rhombohedral graphite (C) in R-3m (+0.5% uniaxial strain along [11-20]) was studied in r2SCAN+rVV10, where its energy relative to the unstrained cell equals 0.681 meV/atom and its uniaxial stress, positive in tension equals 5.276 GPa.
BaPdGa6 in P4/mmm, no. 123 (-1% biaxial strain parallel to (001)) was studied in PBEsol, where its energy relative to the unstrained cell equals 1.407 meV/atom and its mean in-plane stress, positive in tension equals -1.164 GPa.
Within PET-OMat-S (machine-learned potential), Ba3BiO in Pm-3m, no. 221 ((111) plane strained biaxially by +2%, remaining dimensions unchanged) is found to have an energy relative to the unstrained cell of 6.295 meV/atom and a mean in-plane stress, positive in tension of 1.441 GPa.
Hg5ZnS2Te4 in P3m1, no. 156 (ε_[1-100] = -1%, uniaxial) was studied in PBEsol, where its energy relative to the unstrained cell equals 0.334 meV/atom and its uniaxial stress, positive in tension equals -0.370 GPa.
Within MS-PBEl, ScRuZn5 in P4/mmm, no. 123 (-2.4% biaxial strain parallel to (001)) (remark: doubtful: the differences between the cells may be largely numerical noise or rounding) is found to have an energy relative to the unstrained cell of 5.285 meV/atom and a mean in-plane stress, positive in tension of -2.038 GPa.
Ba3Mg2Cu2As4 in P-3m1, no. 164 (ε_[11-20] = -1%, uniaxial) was studied in PBEsol, where its energy relative to the unstrained cell equals 0.743 meV/atom and its uniaxial stress, positive in tension equals -0.929 GPa.
Within SevenNet-0 (machine-learned potential), BaCu4Se3 in Cmcm, no. 63 (+1.5% biaxial strain parallel to (100)) is found to have an energy relative to the unstrained cell of 2.031 meV/atom and a mean in-plane stress, positive in tension of 1.064 GPa.
Within PET-OMat-S (machine-learned potential), Mn3FePd4 in P2/m, no. 10 (-0.5% biaxial strain parallel to (001)) is found to have an energy relative to the unstrained cell of 0.561 meV/atom and a mean in-plane stress, positive in tension of -1.233 GPa.
BeCdPb2As4 in I-4, no. 82 (ε = -3.6% along [110], all other strain components zero) was studied in PET-OMAD-S (machine-learned potential), where its energy relative to the unstrained cell equals 8.990 meV/atom and its uniaxial stress, positive in tension equals -3.125 GPa.
lapieite (CuNiSbS3) (+1% biaxial strain parallel to (001)) was studied in SevenNet-l3i5+D3(BJ) (machine-learned potential) (remark: doubtful: it relaxed to a cell whose proportions differ from the given one's by over 8%), where its energy relative to the unstrained cell equals 0.732 meV/atom and its mean in-plane stress, positive in tension equals 0.652 GPa.
Hg2Zn3S2Te3 in R3m, no. 160 (ε_[1-100] = -1.5%, uniaxial) was studied in PBEsol, where its energy relative to the unstrained cell equals 0.809 meV/atom and its uniaxial stress, positive in tension equals -0.696 GPa.
Na2ThSb2 in P-3m1, no. 164 (applied [1-100]–[11-20] shear of +2.25%) was studied in r2SCAN+SOC, where its energy relative to the unstrained cell equals 1.225 meV/atom and its shear stress equals 0.550 GPa.
As4Te3S3 in Cm, no. 8 (-1.2% biaxial strain parallel to (001)) was studied in MACE-MPA-0+D3(BJ) (machine-learned potential), where its energy relative to the unstrained cell equals 1.206 meV/atom and its mean in-plane stress, positive in tension equals -0.639 GPa.
In5GaP6 in P3m1, no. 156 (-2% biaxial strain parallel to (0001)) was studied in PBEsol, where its energy relative to the unstrained cell equals 9.055 meV/atom and its mean in-plane stress, positive in tension equals -3.029 GPa.
BaCrS2 in P4/nmm, no. 129 ((001) plane strained biaxially by +3%, remaining dimensions unchanged) was studied in MACE-MPA-0 (machine-learned potential), where its energy relative to the unstrained cell equals 18.13 meV/atom and its mean in-plane stress, positive in tension equals 3.670 GPa.
Within PET-OMat-S (machine-learned potential), MnAgIn2Te4 in I-42m, no. 121 (+1.5% biaxial strain parallel to (001)) is found to have an energy relative to the unstrained cell of 1.317 meV/atom and a mean in-plane stress, positive in tension of 0.411 GPa.
tetragonal CaTiO3 in I4/mcm, no. 140 (ε = +2.4% along [100], all other strain components zero) was studied in PBEsol, where its energy relative to the unstrained cell equals 5.253 meV/atom and its uniaxial stress, positive in tension equals 6.673 GPa.
Within PBEsol, ZrNbW4Cr2N4 in I4mm, no. 107 (ε_[001] = +1.2%, uniaxial) (remark: doubtful) is found to have an energy relative to the unstrained cell of 2.326 meV/atom.
In2GaS in Cmcm (-1% biaxial strain in the (010) plane) was studied in r2SCAN (remark: doubtful), where its energy relative to the unstrained cell equals 1.488 meV/atom.
Within SevenNet-0 (machine-learned potential), Ba2CaRuSe6 in I4/m (-1.2% biaxial strain in the (001) plane) is found to have an energy relative to the unstrained cell of 2.566 meV/atom and a mean in-plane stress, positive in tension of -1.221 GPa.
Within PET-OMat-S (machine-learned potential), Zr2Ir2Al3Ga in Cm, no. 8 ((010) plane strained biaxially by +3%, remaining dimensions unchanged) is found to have an energy relative to the unstrained cell of 26.47 meV/atom and a mean in-plane stress, positive in tension of 7.582 GPa.
MoCo3Si4 in R3 (+0.5% biaxial strain in the (0001) plane) was studied in GFN1-xTB (tight binding), where its energy relative to the unstrained cell equals 0.254 meV/atom and its mean in-plane stress, positive in tension equals 0.764 GPa.
β-HgS (ε_[111] = -3.6%, uniaxial) was studied in rSCAN, where its energy relative to the unstrained cell equals 6.322 meV/atom and its uniaxial stress, positive in tension equals -2.032 GPa.
InGa5B2P8 in R3m, no. 160 (ε_[0001] = +1.6%, uniaxial) was studied in PBEsol, where its energy relative to the unstrained cell equals 2.675 meV/atom and its uniaxial stress, positive in tension equals 3.058 GPa.